Co₃Cr₂VTa₆ [No. 71] / MACE-MPA-0 (machine-learned potential) / cell volume per atom: 14.7 Å3/atom
CoNiSi2 [Pmc21] / HSE06 / cell volume per atom: 11.6 Å3/atom